First-principles data

| compound | space group | method | result | experiment |
|---|---|---|---|---|
| HgGa4As4S | R3m, rhombohedral | r²SCAN+rVV10 | crystal density 5.85 g/cm^3; decomposition energy ΔEd (compound minus competing phases) 16 meV atom⁻¹; cohesive energy 3.22 eV atom⁻¹ | - |
| Zr3C2S | P6_3/mmc, hexagonal | r²SCAN | crystal density 6.19 g/cm^3; decomposition energy ΔEd (compound minus competing phases) -8 meV atom⁻¹; cohesive energy 7.24 eV atom⁻¹; DOS at EF 0.18 per eV per atom | - |
| Mg4Te3S | Pmm2 | r²SCAN | crystal density 3.47 g/cm^3; decomposition energy ΔEd (compound minus competing phases) 39 meV atom⁻¹; cohesive energy 3.25 eV atom⁻¹ | - |
| NiGeTeO6 | P4_2nm, tetragonal | r²SCAN+U | crystal density 6.38 g/cm^3; decomposition energy ΔEd (compound minus competing phases) -5 meV atom⁻¹ | - |
| ordered AlSb0.5As0.5 | P-4m2, tetragonal | r²SCAN+rVV10 | crystal density 4.03 g/cm^3; decomposition energy ΔEd (compound minus competing phases) 37 meV atom⁻¹; cohesive energy 3.72 eV atom⁻¹ | - |
| CaZnTeS | R3m, rhombohedral | r²SCAN | crystal density 3.64 g/cm^3; decomposition energy ΔEd (compound minus competing phases) 188 meV atom⁻¹; cohesive energy 3.52 eV atom⁻¹ | - |
| Ni3Sn-type Ti3In | - | r²SCAN | crystal density 5.97 g/cm^3; decomposition energy ΔEd (compound minus competing phases) 20 meV atom⁻¹; cohesive energy 4.29 eV atom⁻¹; DOS at EF 0.68 per eV per atom | - |
| In2BiAs | I-42d, tetragonal | HSE06+D3 | crystal density 6.76 g/cm^3; decomposition energy ΔEd (compound minus competing phases) 54 meV atom⁻¹ | - |
| BaTl2 | P6_3/mmc, hexagonal | optB86b-vdW | crystal density 8.91 g/cm^3; decomposition energy ΔEd (compound minus competing phases) -47 meV atom⁻¹; DOS at EF 0.15 per eV per atom | - |
| Cr2AlC MAX phase | P63/mmc | r²SCAN | crystal density 5.27 g/cm^3; decomposition energy ΔEd (compound minus competing phases) -7 meV atom⁻¹; cohesive energy 4.68 eV atom⁻¹; DOS at EF 0.43 per eV per atom | density = 5.24 g/cm³ (211 MAX phase) |
| Ca2Co12P7 | P-6, hexagonal | r²SCAN | crystal density 6.72 g/cm^3; decomposition energy ΔEd (compound minus competing phases) -25 meV atom⁻¹; cohesive energy 4.66 eV atom⁻¹; DOS at EF 0.23 per eV per atom | - |
| CuSb | P6_3/mmc, hexagonal | r²SCAN | crystal density 7.99 g/cm^3; decomposition energy ΔEd (compound minus competing phases) 40 meV atom⁻¹; cohesive energy 3.18 eV atom⁻¹; DOS at EF 0.44 per eV per atom | - |
| Zr6Tc5Pt | Immm, orthorhombic | r²SCAN | crystal density 9.63 g/cm^3; decomposition energy ΔEd (compound minus competing phases) -12 meV atom⁻¹; cohesive energy 6.50 eV atom⁻¹; DOS at EF 0.64 per eV per atom | - |
| K2InSb | Cmcm, orthorhombic | r²SCAN | crystal density 3.60 g/cm^3; decomposition energy ΔEd (compound minus competing phases) 179 meV atom⁻¹; cohesive energy 2.01 eV atom⁻¹; DOS at EF 0.76 per eV per atom | - |
| NaAlTe2 | I4/mcm, tetragonal | r²SCAN+rVV10 | crystal density 4.42 g/cm^3; decomposition energy ΔEd (compound minus competing phases) -5 meV atom⁻¹; cohesive energy 3.28 eV atom⁻¹ | - |
| BaSrZrNbO6 | P4mm, tetragonal | r²SCAN | crystal density 5.98 g/cm^3; decomposition energy ΔEd (compound minus competing phases) 36 meV atom⁻¹; cohesive energy 6.62 eV atom⁻¹; DOS at EF 0.14 per eV per atom | - |